First-principles data

- HfZrO4 (Pc), N on O's site next to Sc on Hf's site, polar orthorhombic phase, Hf and Zr in alternate (001) planes, charge +1, spin 1/2, on the O site with 2 Hf and 1 Zr at a mean 2.11 Å, about C1 symmetry, nucleus: Zr with 7 O at 2.04 to 2.44 Å, 3.25 Å from the atom with the most spin: DD-PBE0 on HSE06 geometries (remark: the isotropic part lacks core polarization) Zr-91 spin-dipolar hyperfine constant A_dip (A∥ = A_iso + 2A_dip) -2.14 MHz
- monoclinic zirconia (#14), Al_{Zr}–Ga_{Zr} pair, charge -1, spin 1/2, about C1 symmetry, nucleus: Zr with 7 O at 2.05 to 2.28 Å, 3.44 Å from the atom with the most spin: PBEsol on HSE06 geometries (remark: this charge is never the stable one; the isotropic part lacks core polarization) Zr-91 spin-dipolar hyperfine constant A_dip (A∥ = A_iso + 2A_dip) -0.33 MHz